[HSE06 (relaxed in HSE06)] amorphous indium tungsten zinc oxide (In:W:Zn = 3:1:2 in atomic ratio) with interstitial hydrogen, EF at the CBM, referenced to ½H₂ (remark: a learned potential made the glass; not checked against measurements; single trapped electrons weren't searched, and may be lower in hybrids): standard deviation of the defect formation energy across sites (q = +1) = 0.20 eV, standard deviation of the defect formation energy across sites (q = -1) = 0.48 eV, σ(E_form) over sites (q = -1, hydride only at q = -1) = 0.39 eV
[HSE] amorphous indium gallium zinc oxide (In:Ga:Zn = 1:2:1 in atomic ratio) with interstitial fluorine, EF at the CBM, referenced to ½F₂ (remark: a learned potential made the glass; not checked against measurements): standard deviation of the defect formation energy across sites (q = -1) = 0.26 eV
[HSE] an O vacancy holding one H in amorphous In-Nb oxide (In:Nb = 5:1), Fermi level at the conduction band minimum, against ½O2 and ½H2 (remark: a learned potential made the glass; not checked against measurements; single trapped electrons weren't searched, and may be lower in hybrids; some of its traps are shallow in r2SCAN, and may ionise in a larger cell): standard deviation of the defect formation energy across sites (q = -1) = 0.40 eV
[DD-PBE0] amorphous indium aluminum zinc oxide (In:Al:Zn = 3:1:2 in atomic ratio) with interstitial hydrogen, EF at the CBM, referenced to ½H₂ (remark: a learned potential made the glass; not checked against measurements; some of its traps are shallow in r2SCAN, and may ionise in a larger cell): standard deviation of the defect formation energy across sites (q = -1) = 0.33 eV
[HSE] substitutional Cl on the O site in amorphous In-Zn-O (In:Zn = 1:5), Fermi level at the conduction-band minimum, relative to ½Cl₂ and ½O₂ (remark: a learned potential made the glass; not checked against measurements; the sites that gave a value needn't be typical; some sites trap no further electrons; some of its traps are shallow in r2SCAN, and may ionise in a larger cell): standard deviation of the defect formation energy across sites (q = -1) = 1.12 eV
[HSE06 (relaxed in HSE06)] O_i defect in amorphous In-Zn oxide, cation ratio In:Zn = 5:1, EF at the CBM, referenced to ½O₂ (remark: a learned potential made the glass; not checked against measurements, and a related check on crystals missed): standard deviation of the defect formation energy across sites (q = 0) = 0.19 eV
[HSE06 (relaxed in HSE06)] oxygen vacancy in 3:1:2 amorphous In-Mg-Zn oxide (In:Mg:Zn cation ratio), EF at the CBM, referenced to ½O₂ (remark: a learned potential made the glass; not checked against measurements): standard deviation of the defect formation energy across sites (q = +2) = 0.73 eV
[r²SCAN] F_i defect in amorphous In-Zn oxide, cation ratio In:Zn = 1:2, EF at the CBM, referenced to ½F₂ (remark: a learned potential made the glass; not checked against measurements): standard deviation of the defect formation energy across sites (q = -1) = 0.22 eV